{"compound": "Cu₃Al", "space_group": "Pmmn, orthorhombic", "system": "V_Cu-V_Al divacancy, a < b setting", "method": "DFT-PBEsol", "remark": "the same calculation in r2SCAN missed its lab check on diffusion in compounds; its lowest form is 2 × Cu vacancy plus Cu on Al's site; a lower path may exist", "migration barrier counted from the lowest metastable state on its path (along b) [eV]": 0.94, "saddle-point energy relative to the unreconstructed defect (along b) [eV]": 0.88, "migration barrier (along c) [eV]": 1.15, "activation energy of diffusion, formation plus migration (along c, stoichiometric crystal at 300 °C) [eV]": 3.54, "migration barrier counted from the lowest metastable state on its path (along c) [eV]": 0.93, "saddle-point energy relative to the unreconstructed defect (along c) [eV]": 0.92}